Calculated properties

formula & system & functional & remark & ε(-1/-2) − E$_{VBM}$, a-Al$_2$O$_3$ [eV] & separation between the amorphous Al$_2$O$_3$ conduction-band edge and the -1/-2 trap level, E$_C$ − E$_t$ [eV] & ε(-1/-2) − E$_{VBM}$, a-SiO$_2$ [eV] & separation between the amorphous SiO$_2$ conduction-band edge and the -1/-2 trap level, E$_C$ − E$_t$ [eV] \\
\hline
missing O atom near the interface of amorphous Al$_2$O$_3$ with amorphous SiO$_2$ & within a-Al$_2$O$_3$, 4.4 Å beyond interface 1, first shell of 3 Al & HSE06 & one site in one model; a metastable level; the glass itself may hold the carrier; this method missed its lab check & 5.22 & 0.22 & 5.73 & 1.74 \\